First-principles data

Formula, System, Functional, Remark, Result
Pca2₁ ZrO2 with Ge on 3.12% and Sn on 3.12% of the cation sites, "σ = 0, Zr30GeSnO64 SQS (one configuration), homogeneous P reversal through Pbcm, O anions traversing the metal planes", r²SCAN, not checked against measurements, "ferroelectric switching barrier 151.5 meV per formula unit; ΔE(reversed − initial), same dopant site occupancy 1.2 meV per formula unit; ferroelectric polarization Ps along c, half of the total reversal 2P_s 74.8 μC/cm²"
"wz-AlN:Zn,Hf with 8.33% Zn and 8.33% Hf as percentages of all cation sites", "+3% biaxially strained (0001) film, disorder represented by a single Al40Zn4Hf4N48 SQS, concerted polarization flip through the flat-layered hexagonal structure", HSE06 on r2SCAN+rVV10 geometries, not checked against measurements, ferroelectric switching barrier 173.5 meV per formula unit